Calculated properties

At the HISS level, B_C–H complex near the SiO2/4H-SiC(11-20) interface (interface 1, 2.2 Å inside the 4H-SiC) (remark: one site in one model; a metastable level in HSE06; the passivant doesn't stay bonded at the defect; includes a wider rearrangement of the stack; its depth differs with its charge; the same calculation in HSE06 missed its lab check) shows a transition level above valence band of 4H-SiC (+2/+1) of 0.52 eV.